Computed values

C6Lu5Sc3 [P1] by r2SCAN+SOC -> hole eff. mass (directional harmonic avg.) 0.217 m0
Br6Pb2Sr [C2/m] by rVV10 -> hole eff. mass (directional harmonic avg.) 1.967 m0
Cd4HgSe5 [I-4m2] by r²SCAN -> hole eff. mass (directional harmonic avg.) 0.175 m0
N2Se2Sr5 [C2/m] by r²SCAN -> hole eff. mass (directional harmonic avg.) 1.679 m0
BrCl3Co4Se4 [P1] by rVV10 (remark: doubtful: it relaxed to a cell whose proportions differ from the given one's by over 8%) -> hole eff. mass (directional harmonic avg.) 1.827 m0, shear modulus (VRH average) 20.66 GPa, aggregate Young's modulus Y (VRH) 52.93 GPa, maximum zone-centre vibrational frequency of the computational cell 286.0 cm-1, CoSeBr–CoSeCl mixing energy (C2/m endmembers as reference) 1.930 meV/atom, VRH Poisson's ratio 0.281
Br4Cd2Cl4KRb3 [Amm2] by r²SCAN (remark: doubtful) -> hole eff. mass (directional harmonic avg.) 1.874 m0
Ba3Bi3LiO12Sr [R-3m] by GGA-PBEsol (remark: doubtful) -> hole eff. mass (directional harmonic avg.) 1.156 m0
AlBiNi2Ti2 [I-42d] by SOGGA (remark: doubtful) -> hole eff. mass (directional harmonic avg.) 1.181 m0
cubic spinel zinc orthogermanate [Fd-3m] by mBJ -> hole eff. mass (directional harmonic avg.) 1.528 m0
CdMgSSe [Pm] by LDA (remark: doubtful) -> hole eff. mass (directional harmonic avg.) 0.655 m0
C4MgN8Zn3 [R-3m] by r²SCAN -> hole eff. mass (directional harmonic avg.) 0.690 m0, MgCN2–ZnCN2 mixing energy (R-3m endmembers as reference) 0.734 meV/atom
Ga2SeTe [Pnma], 2D form, 2 monolayers by r2SCAN+rVV10 -> hole eff. mass (directional harmonic avg.) 2.171 m0
PbSe2Sn2Te [P3m1] by rev-vdW-DF2 -> hole eff. mass (directional harmonic avg.) 0.342 m0
Cl2HgSb2Se2 [C2/m] by HSE06 -> hole eff. mass (directional harmonic avg.) 2.469 m0
CaO4Sr3 [Pm-3m] by rSCAN -> hole eff. mass (directional harmonic avg.) 0.906 m0
Bi2ClScSe4 [C2/m] by GGA-PBEsol -> hole eff. mass (directional harmonic avg.) 0.484 m0
Pb6SSe5 [P-62m] by HSE06 (remark: doubtful: the gap is so narrow that the bands may be inverted) -> hole eff. mass (directional harmonic avg.) 0.062 m0
AuBa2P [R3m] by r²SCAN (remark: doubtful) -> hole eff. mass (directional harmonic avg.) 4.633 m0
Ba2In2O5 [C2/m] by HSE06 -> hole eff. mass (directional harmonic avg.) 1.351 m0
HfSe10Zr4 [C2/m] by rVV10 (remark: doubtful: the gap is so narrow that the bands may be inverted) -> hole eff. mass (directional harmonic avg.) 0.411 m0
BeNaP [P4/nmm] by rMGGAC -> hole eff. mass (directional harmonic avg.) 0.429 m0
MoTe2 (molybdenum(IV) telluride) [P-6m2], 2D form, number of layers: 1 by EV93 -> hole eff. mass (directional harmonic avg.) 0.656 m0
Li2S2SiTe2Zn [C2] by WC -> hole eff. mass (directional harmonic avg.) 1.092 m0
CoAsTe [P213] by r2SCAN+rVV10 -> hole eff. mass (directional harmonic avg.) 0.331 m0